Calculated properties

r2SCAN+rVV10 gives NaNi<sub>2</sub>AlO<sub>6</sub> (space group P2/m, #10) a computed minimum vertical gap between the valence and conduction bands of 1.75 eV.
DFT (r2SCAN) predicts that tetragonal Rb2NaScSb2 (space group P-4m2) has a calculated density of 3.70 g/cm3, an energy relative to the most stable decomposition products of 73 meV atom⁻¹ and a cohesion energy of 2.71 eV/atom.
DFT (r2SCAN) gives FeSi-type chromium monogermanide (no spin) a formation energy per atom of 0.22 eV/atom.
DFT (r2SCAN) gives KLiMg<sub>2</sub>H<sub>6</sub> (space group P-31m, #162) a formation energy per atom of -0.33 eV/atom.
DFT (r2SCAN) predicts that cubic K<sub>2</sub>NaYF<sub>6</sub> has a K<sub>0</sub> of 42 GPa.
r2SCAN+U predicts that CeU<sub>2</sub>O<sub>7</sub> (space group Imm2, #44) has a total magnetic moment per atom of 0.00 μB per atom.
HSEsol gives TmAgTe2 (space group R-3m) (remark: 4f levels left out) a computed minimum vertical gap between the valence and conduction bands of 2.40 eV.
DFT (r2SCAN) predicts that Mn<sub>5</sub>Co<sub>2</sub>Ga (space group Pmn2<sub>1</sub>, #31) has a calculated density of 7.37 g/cm3, a cohesion energy of 3.67 eV/atom and a DOS at E<sub>F</sub> of 0.53 per eV per atom.
DFT (r2SCAN) gives NaBC3 (space group Cmmm) a formation energy per atom of -0.11 eV/atom.
DFT (PBE) predicts that Cu<sub>2</sub>FeS<sub>4</sub> (space group P-42m, #111) has a formation energy per atom of -0.19 eV/atom.
DFT (r2SCAN) predicts that CdReF<sub>6</sub> (space group R-3, #148) has a computed minimum vertical gap between the valence and conduction bands of 2.48 eV.
DFT (r2SCAN) gives Ce<sub>2</sub>Co<sub>15</sub>Al<sub>2</sub> (space group R-3m, #166) a computed band gap of 0.00 eV.
G0W0 with spin-orbit coupling gives TlCd(NO<sub>2</sub>)<sub>3</sub> (space group R3, #146) a computed band gap of 4.85 eV.
r2SCAN+U predicts that LiAgCrF<sub>6</sub> (space group C2/c, #15) has a formation energy per atom of -2.50 eV/atom.
DFT (PBE) predicts that TiCuAl (space group Cmcm, #63) has a total magnetic moment per atom of 0.36 μB per atom.
DFT (r2SCAN) gives Mn<sub>10</sub>Fe<sub>10</sub>B<sub>19</sub> (space group P1, #1) a total magnetic moment per atom of 1.04 μB per atom.